Within PET-OMat-S (machine-learned potential), CoCuAl2 [P4/mmm] is found to have a wavenumber of the lowest-lying optical phonon at the Brillouin zone centre (negative if imaginary) of 148.6 cm⁻¹.